The point defect Ir_Si in zinc-blende SiC (1E20 defects/cc, defect charge +1, free-carrier scattering off) was studied in HSE06 (partly with r²SCAN force constants) + T-matrix and Boltzmann transport (remark: the same calculation in r2SCAN missed its lab check on dopants that give free carriers; the defect's scattering is probably a little low; from a small supercell, whose images affect the defect strongly), where its κph at room temperature for a 20 nm phonon-boundary scattering length equals 31.4 W/(m·K), its κph at room temperature for a 100 nm phonon-boundary scattering length equals 70.0 W/(m·K) and its κph at room temperature for a 1000 nm phonon-boundary scattering length equals 109 W/(m·K).